According to HSE06, an O vacancy (V_O) in RbNa2BO3 (space group Pmmn) (crystallographic site 4f, (x, y, z) = (0.54, 0.25, 0.66)) (remark: further charges may be stable) has a (+2/+1) level relative to the valence band maximum of 1.86 eV, a (+2/+1) level's depth below the conduction band minimum of 2.99 eV, a (+1/0) level relative to the valence band maximum of 2.70 eV and a (+1/0) level's depth below the conduction band minimum of 2.15 eV.
At the r²SCAN with HSE06 band edges level, Si on Be's site in ZnBeSi2N4 (space group I-4) (remark: further charges may be stable) shows a (+2/0) level relative to the valence band maximum of 4.33 eV and a (+2/0) level's depth below the conduction band minimum of 0.46 eV.
At the PBE0 level, Si substituting for Hf complexed with La substituting for Zr (Si_Hf–La_Zr) in ordered Hf0.5Zr0.5O2 (space group Pc) (long-range-ordered alloy) (remark: the host may rearrange around La_Zr–Si_Hf(+1); the host may rearrange around La_Zr–Si_Hf(+2)) shows a (+2/+1) level relative to the valence band maximum of 0.80 eV.
According to DD-RSH-CAM, La substituting for Sr (La_Sr) in Sr3InRhO6 (space group R-3c) (remark: further charges may be stable) has a (+1/0) level relative to the valence band maximum of 3.79 eV and a (+1/0) level's depth below the conduction band minimum of 0.81 eV.
According to DD-RSH-CAM, Sn on Te's site in SrSnTeO6 (space group P312) has a (-1/-2) level relative to the valence band maximum of 3.88 eV and a (-1/-2) level's depth below the conduction band minimum of 2.76 eV.
According to HSE06, Zr substituting for Y (Zr_Y) in BaY4Si5O17 (space group P2_1/m) (crystallographic site 4f, (x, y, z) = (0.35, 0.66, 0.02)) has a (+1/0) level relative to the valence band maximum of 5.27 eV, a (+1/0) level's depth below the conduction band minimum of 1.37 eV, a (0/-1) level relative to the valence band maximum of 6.47 eV and a (0/-1) level's depth below the conduction band minimum of 0.17 eV.
At the r²SCAN+rVV10 with HSE06 band edges level, an interstitial H atom (H_i) in bismuthinite (bismuth sulphide) shows a (+1/-1) level relative to the valence band maximum of 1.71 eV and a (+1/-1) level's depth below the conduction band minimum of 0.28 eV.
According to PBE0, a Ge vacancy complexed with P substituting for Ge (V_Ge–P_Ge) in α-quartz germanium(IV) oxide (space group P3_121) (remark: the host may rearrange around P_Ge–v_Ge(+1); the host may rearrange around P_Ge–v_Ge(0); P_Ge–v_Ge can rearrange into a lower defect) has a (+1/0) level relative to the valence band maximum of 3.34 eV.